Sr7O(AsO4)4 in R-3m / r²SCAN / E_form -2.5 eV/atom
Sr4Bi2O in I4mm, (103) surface / r2SCAN+rVV10 (remark: may be polar) / surface energy γ 0.8 J m⁻²
Pt7Ta in P-6m2, #187 / r²SCAN / bulk modulus 276 GPa
Na2ZnTiO4 in Pc / r²SCAN / bulk modulus 74 GPa
wolframite-type NbInO4 / r2SCAN+rVV10 / net spin moment 0.0 μB per atom
Hg7Mg2Se2S7 in Imm2, #44 / a fit to the RPA's screening (on r2SCAN's bands) / range-separation parameter μ 1.18 Å⁻¹
LiMgScNb6O11 in P21/m, (11-1) surface / r²SCAN / surface energy γ 1.5 J m⁻²
kesterite-type ZnCu2SiTe4 / HSE / E_form -0.3 eV/atom
VTaZn2La4O12 in P-1, #2 / r²SCAN / average volume per atom 13 Å^3/atom
Cu17ZnP9 in I-4m2, (301) surface / r²SCAN / surface energy γ 0.8 J m⁻²
MoNb4Ge5Sb5(001) slab in P4/n, #85 / RPBE / energy of hydrogen adsorption with the revised Perdew–Burke–Ernzerhof (RPBE) functional 0.18 eV / RPBE adsorption energy of CH3 0.73 eV / RPBE adsorption energy of H relative to that of CH3 -0.55 eV
Bi2Li2RbSbTe3Se3 in Cm, #8 / HSE / theoretical E_gap 1.5 eV
ordered SrTe0.5Se0.5 in R-3m, #166 / r²SCAN / average volume per atom 34 Å^3/atom
CrNb4Si3 in I4/mcm, #140 / r²SCAN / E_form -0.6 eV/atom
PaYO4 in I4_1/amd, #141 / r²SCAN / high-frequency dielectric constant 5.01 / wavenumber of the lowest optical phonon at the Γ point 137 cm-1 / highest zone-centre vibrational frequency including the LO shift 664 cm-1
BeCd2Te3 in Cc, #9 / derived from a search for surface states (r2SCAN+rVV10) (remark: may differ on a face or cut of like energy) / surface-to-bulk band gap ratio (semilocal DFT) 100 %
Mo2WGeSi5 in Cmmm, #65 / r²SCAN / E_form -0.3 eV/atom
HfZrO4 in Pban, (111) surface / r²SCAN / ionisation energy 7.2 eV
orthorhombic ReO2 / r²SCAN / E_form -1.6 eV/atom [experiment: formation enthalpy -449 kJ/mol (orthorhombic, 298 K)]
Ti8Hf4Pd3AgS24 in P-31m, #162 / r²SCAN / crystallographic density Dx 4.89 g/cc / energy relative to competing phases 40 meV per atom / E_coh 5.15 eV/atom / density of states at the Fermi level 0.26 per eV per atom
Ni4In2N in I41/amd / r²SCAN / crystallographic density Dx 9.09 g/cc / energy relative to competing phases 70 meV per atom / E_coh 4.12 eV/atom / density of states at the Fermi level 0.32 per eV per atom
Tl4LiF5 in I4/m, #87 / HSE / theoretical minimum direct energy gap 3.26 eV
Sc3BiS6 in R3, #146 / r²SCAN / bulk modulus 80 GPa
Mn2Si in P4/nmm, #129 / r²SCAN / net spin moment 0.0 μB per atom
BiK3O3 in P2_13, #198 / r²SCAN / bulk modulus 21 GPa
TcAu7HgSb7F48 in P-1, #2 / HSE / theoretical minimum direct energy gap 1.89 eV
Au28AgSr16 in P2/m, #10 / r2SCAN+rVV10 / net spin moment 0.0 μB per atom
PtW4C3 in P-6m2, #187 / r²SCAN / bulk modulus 365 GPa
Ca4Bi4UO13 in P4/m / r2SCAN+rVV10 / net spin moment 0.0 μB per atom
Ir3Ru2Sb5Te5 in Pc, #7 / r2SCAN+rVV10 / crystallographic density Dx 10.07 g/cc / E_coh 4.60 eV/atom
BeCdTe2 in Pna2_1, #33 / r²SCAN / average volume per atom 28 Å^3/atom
Hf6Al16GeSiO40 in Pmm2, #25 / r2SCAN0 / crystallographic density Dx 5.53 g/cc